{"formula": "monoclinic Nb₆C₅", "case": "Bi replacing Nb (site 2 of 2), 1 in 18", "xc": "DFT-r2SCAN", "lattice parameter along the a axis [Å]": 5.555, "lattice parameter b [Å]": 9.562, "lattice parameter c [Å]": 5.541, "average distance from the dopant site to its 5 nearest neighbors [Å]": 2.484, "volumetric strain based on volume per atom [%]": 2.845}
{"formula": "trigonal GaAl₂PSb₂", "sg": "P3m1", "case": "neutral P-on-Sb antisite defect (next to 3 Al and 1 Ga), 54-atom cell", "xc": "DFT-r2SCAN", "mean radial shift ⟨Δr⟩ of the defect's first neighbours (negative if inward) [Å]": -0.197, "max. displacement of host atoms [Å]": 0.218}
{"formula": "Ru9Ir5", "sg": "P3m1", "case": "Cu substituting for Ir (site 2 of 5), 20% Cu", "xc": "HSE12s", "average DOS within approximately ±0.4 eV of the Fermi level [states/eV per atom]": 0.667}
{"formula": "monoclinic Ca₃MgO₁₂", "sg": "C2", "xc": "DFT-PBEsol", "hole effective mass m_h* harmonically averaged over directions [m0]": 2.263, "excess enthalpy over a mechanical mixture of Aea2 CaO₃ and Aea2 MgO₃ [meV per atom]": -5.217}
{"formula": "Ga3AlN4", "sg": "R3m", "case": "(11-20) surface, 6.3 Å film", "xc": "DFT-HSE06", "average nearest-neighbor distance [Å]": 1.858, "slab thickness d between the centres of the outermost atoms [Å]": 4.825, "shortest interatomic contact [Å]": 1.783}
{"formula": "tetragonal ordered Mo₀.₅W₀.₅O₃", "sg": "P4mm", "xc": "PET-OMAD-S (machine-learned potential)", "volume per atom [Å^3/atom]": 13.9}
{"formula": "FrRb2Ag3Sb2", "sg": "R-3m", "case": "neutral Ar interstitial, 32-atom cell, from the pure elements", "xc": "DFT-HSE06", "remark": "doubtful: it includes the strain energy of another functional's geometry", "ΔE_f [eV]": 2.15}
{"formula": "rhombohedral LaAgSeTe", "sg": "R3̄m", "xc": "DFT-r2SCAN", "lattice parameter along the a axis [Å]": 4.805, "lattice parameter c [Å]": 35.72}
{"formula": "monoclinic RbTl₂InBr₄", "sg": "P2/m", "case": "neutral Tl-on-Br antisite defect (next to 1 In, 2 Rb and 3 Tl), 32-atom cell", "xc": "RS-DDH", "remark": "doubtful", "calculated widest DOS gap near the Fermi level E_F [eV]": 1.382, "total spin moment m_s of the cell [Bohr magnetons]": 2, "maximum local spin moment [Bohr magnetons]": 0.489}
{"formula": "CuIrS2", "sg": "R-3m", "case": "(11-20) surface, 7.1 Å film", "xc": "r2SCAN+SOC", "E_vac − E_CBM [eV]": 4.82}
{"formula": "orthorhombic NbWMo₄", "sg": "Cmm2", "case": "(100) slab, 9.5 Å film", "xc": "DFT-HSE06", "average DOS within approximately ±0.2 eV of the Fermi level [states/eV per atom]": 0.625}
{"formula": "trigonal HfGe₂ (hafnium digermanide)", "sg": "P3₂12", "case": "Zr replacing Hf, 1 in 9", "xc": "BEEF-vdW", "remark": "doubtful: it includes the strain energy of another functional's geometry", "substitution energy [eV]": -0.29}
{"formula": "cinnabar (HgS)", "sg": "P3221", "case": "Sn substituting for S, 1 in 12", "xc": "mTASK", "calculated widest DOS gap near the Fermi level E_F [eV]": 0.907, "calculated HOMO-LUMO energy gap ΔE_HL [eV]": 0.907, "observed": "undoped HgS (red HgS, P3121): band gap = 2.1 eV"}
{"formula": "α-RuP4", "sg": "P21/c", "case": "(010) surface, 7.0 Å film", "xc": "DFT-PBEsol", "E_vac − E_CBM [eV]": 5.19}
{"formula": "tetragonal Nb₆MoRu", "sg": "I4/mmm", "case": "Au replacing Ru, 1 in 4", "xc": "SevenNet-0 (machine-learned potential)", "substitution energy [eV]": 0.69}
{"formula": "CdO", "sg": "Pm-3n", "case": "(111) surface, 3.6 Å film", "xc": "DFT-HSE06", "average nearest-neighbor distance [Å]": 2.032, "slab thickness d between the centres of the outermost atoms [Å]": 1.808, "shortest interatomic contact [Å]": 2.032}